Calculated properties

| Compound | System | Method | Remark | Carbon 1s ionisation energy referred to the adsorbate-free surface's vacuum level after calibration against a single measured line [eV] |
|---|---|---|---|---|
| α-cristobalite SiO2 (101) with silanol number αOH = 4.9 nm⁻² (single silanols) | C atom (in C2H6InO3; bonded to 3 H and O) of the adsorbed product of the step O-InMe2* + O3 → O-InMe(OOOMe)* (earlier: InMe3 binds at O-H and loses Me as CH4), adsorbed at an areal density of 0.61/nm² | PBEsol ΔSCF on r2SCAN+rVV10 geometries | its lab check passed, but had no case like this; the product may have lower forms | 291.98 |